DFT results

We ran RPBE//rev-vdW-DF2 on the reaction SiCl2N(CH3)2* → SiClN(CH3)2* + Cl* on Si-terminated CoSi2(111) (remark: not checked against measurements) and found that its ΔE_rxn (species adsorbed separately) is 0.33 eV.
When the reaction (Cp)* → cyclo[CCHCHCHCH]* + H* on N-terminated ε-TaN(10-11) is calculated with rev-vdW-DF2 (remark: not checked against measurements), the ΔE_rxn (species adsorbed separately) is -0.78 eV.
We ran HSE06-D3(BJ)//r2SCAN+rVV10 with a ωB97M-V cluster correction on the reaction GeCl2(g) → GeCl2* (addition to dangling bonds; the Ge atom bridges the two sites) at the two atoms of one dimer (bare Si and bare Si) on 2×1-reconstructed Si(001), otherwise H-terminated (2.36 nm² slab cell) (remark: not checked against measurements) and found that its reaction energy relative to the separated reactants is -1.65 eV.
We ran rev-vdW-DF2 on the reaction Al(N(CH3)2)3I* → Al(N(CH3)2)2I* + N(CH3)2* on Al-terminated θ-CuAl2(001) (remark: this method puts whole depositions too far uphill) and found that its ΔE_rxn (species adsorbed separately) is -0.16 eV.
When decomposition of adsorbed CH3CO to adsorbed CH3 and adsorbed CO on the Ru(10-11) surface is calculated with optB88-vdW//rev-vdW-DF2 (remark: not checked against measurements), the ΔE_rxn (species adsorbed separately) is -0.39 eV.
We ran RPBE//rev-vdW-DF2 on the reaction OCHNCHO* → CHNCHO* + O* on Cu(111) (remark: not checked against measurements) and found that its ΔE_rxn (species adsorbed separately) is 2.20 eV.
When the reaction Ru(EtCp)2 → C14H17Ru* + H* (by C-H scission, and then H2O leaves to the gas; Ru(EtCp)2 = bis(ethylcyclopentadienyl)ruthenium) at a full inhibitor layer of ethanol (bound by EtOH + OH* → C2H5O* + H2O; 5.6 per nm²), less one molecule per cell, on Cu native-oxide surrogate, Cu2O(100) with 5.6 bridging OH per square nanometer (lateral cell area: 1.43 nm²) is calculated with r2SCAN+rVV10 (remark: not checked against measurements), the energy change of reaction from isolated reactants to adsorbed products is 0.58 eV and the reaction energy to the fully separated products, referenced to the separated reactants is 0.87 eV.
We ran rev-vdW-DF2//r2SCAN+rVV10 on the reaction [C5H7O2]* + Hf(MeCp)2Me(OMe) → Me* + [C5H7O2]Hf(MeCp)2(OMe)* (Hf(MeCp)2Me(OMe) = methoxo(methyl)bis(methylcyclopentadienyl)hafnium) at a full inhibitor layer of acetylacetone (enol) (bound by Hacac + OH* → C5H7O2* + H2O; 3.3 per nm²), less one molecule per cell, on amorphous HfO2 with 6.7 OH/nm² (lateral cell area: 1.19 nm²) (remark: not checked against measurements; a product has no bond to the surface, and might desorb; one patch of a glass that a learned potential made) and found that its energy change of reaction from isolated reactants to adsorbed products is 0.47 eV.
We ran rev-vdW-DF2 on the step NH3* + Cl* → NH2* + HCl* on Mo(110) with a preadsorbed Cl coverage of 5.3 nm⁻² (simulation cell of 1.12 nm² in the surface plane) (remark: not checked against measurements; the layer rearranges into a higher form than its reference, and a lower one may exist; an adsorbed state may be short-lived) and found that its ΔE_rxn (species adsorbed separately) is 1.33 eV.
We ran optB88-vdW//rev-vdW-DF2 on the reaction Al(CH3CH(CH2)CH3)(CH3CH(CH3)O)* → Al(CH3CH(CH3)O)* + CH3CH(CH2)CH3* on Al-terminated γ-TiAl(110) (remark: this method puts whole depositions too far uphill) and found that its ΔE_rxn (species adsorbed separately) is 0.94 eV.
We ran r2SCAN+rVV10//rev-vdW-DF2 on the PtF4* → PtF3* + F* step on the Si-terminated PtSi(011) slab (axes b < a < c) (remark: this method puts whole depositions too far uphill) and found that its ΔE_rxn (species adsorbed separately) is -1.57 eV.
We ran optB88-vdW//rev-vdW-DF2 on the surface step C2H5(ads) → CH3CH(ads) + H(ads) on CsCl-structured RuSi(110) with mixed Ru/Si termination (remark: not checked against measurements) and found that its ΔE_rxn (species adsorbed separately) is 0.61 eV.
We ran RPBE//rev-vdW-DF2 on the reaction CCHCHCCO* → CCHCHC* + CO* on Rh(211) (remark: not checked against measurements) and found that its ΔE_rxn (species adsorbed separately) is -1.03 eV.
When the reaction [C4H9O3P]H* + Hf(NMe2)4 → [C4H9O3P]Hf(NMe2)3* + HNMe2 (Hf(NMe2)4 = tetrakis(dimethylamido)hafnium) at a full inhibitor layer of butylphosphonic acid (bound by BuPO3H2 + OH* → PC4H10O3* + H2O; 3.4 per nm²), less one molecule per cell, on amorphous SiO2 with 4.1 OH/nm² (lateral cell area: 1.45 nm²) is calculated with optB88-vdW//r2SCAN+rVV10 (remark: not checked against measurements; a chelated product may be lower; one patch of a glass that a learned potential made; the slab has a lower form), the energy change of reaction from isolated reactants to adsorbed products is -3.29 eV and the reaction energy to the fully separated products, referenced to the separated reactants is -2.28 eV.
When the reaction Si-C + H2S → Si-SH + H-C of one molecule with one Si-C bond in hydrogenated amorphous silicon carbonitride (SiCN:H) with 39% H (modelled as Si36N22C28H54) (at one 1.85 Å bond picked as typical, with the attacked Si bonded to 1 H, 1 N and 2 C, and the leaving C to 1 H and 3 Si at angles of 106°, 110° and 116° to the bond) is calculated with r2SCAN on r2SCAN+rVV10 geometries (remark: the same calculation in r2SCAN+rVV10 missed its lab check on reaction energies; the glass is a bond-switching model), the energy of reaction from the separated gas molecule and glass, negative when energetically favored is 1.59 eV.
When *AlClI2 → *AlClI + *I on the Al/Ir-terminated IrAl(110) facet is calculated with r2SCAN+rVV10//rev-vdW-DF2 (remark: this method puts whole depositions too far uphill), the ΔE_rxn (species adsorbed separately) is -0.06 eV.
We ran RPBE//rev-vdW-DF2 on the decomposition of the BH adsorbate to B and H adatoms on tungsten (110) (remark: not checked against measurements) and found that its ΔE_rxn (species adsorbed separately) is 0.05 eV.
When the SiH(a) → H(a) + Si(a) dissociation step on the Si-terminated (112) facet of tetragonal WSi2 is calculated with RPBE//rev-vdW-DF2 (remark: not checked against measurements), the ΔE_rxn (species adsorbed separately) is -0.48 eV.
We ran optB88-vdW//rev-vdW-DF2 on BF3* dissociation to BF2* + F* at the (111) surface of iridium (remark: not checked against measurements) and found that its ΔE_rxn (species adsorbed separately) is 0.83 eV.
When the elementary step MoO2Br2(ads) + H(ads) → MoO2Br(ads) + HBr(ads) on the Si-terminated (110) surface of Mo3Si is calculated with rev-vdW-DF2 (remark: this method puts whole depositions too far uphill), the ΔE_rxn (species adsorbed separately) is 1.03 eV.
When the reaction SiMe3(NMe2) → SiMe3* + NMe2* (SiMe3(NMe2) = (dimethylamino)trimethylsilane) on bare TiN(100) surface (lateral cell area: 1.16 nm²) is calculated with RPBE//r2SCAN+rVV10 (remark: not checked against measurements), the energy change of reaction from isolated reactants to adsorbed products is 1.78 eV.
We ran optB88-vdW//rev-vdW-DF2 on SiH4_ads + F_ads → SiH3_ads + HF_ads over IrSi(011) with Si termination (cell axes b < a < c) (remark: not checked against measurements) and found that its ΔE_rxn (species adsorbed separately) is 0.35 eV.
When the reaction Si-C + HCl → Si-Cl + H-C of one molecule with one Si-C bond in organosilicate glass (SiCOH) with CH2 as a quarter of its bridges (modelled as Si32C16O48H32) (mean over 3 typical bonds) is calculated with PBE0-D3(BJ) on r2SCAN+rVV10 geometries (remark: the same calculation in r2SCAN+rVV10 missed its lab check on reaction energies; the glass is a bond-switching model), the energy of reaction from the separated gas molecule and glass, negative when energetically favored is 0.25 eV.
When the reaction O-H* + MoO2Cl2 → O-MoO2Cl* + HCl at a full inhibitor layer of ethanol (bound by EtOH + OH* → C2H5O* + H2O; 4.7 per nm²), less one molecule per cell, on amorphous Ta2O5 with 4.7 OH/nm² (lateral cell area: 1.27 nm²) is calculated with rev-vdW-DF2//r2SCAN+rVV10 (remark: not checked against measurements; one patch of a glass that a learned potential made; the slab has a lower form), the reaction energy to the fully separated products, referenced to the separated reactants is 0.08 eV.